DFT results

According to r2SCAN meta-GGA, Ta3FeC3 in No. 129 has a formation energy of -0.58 eV/atom.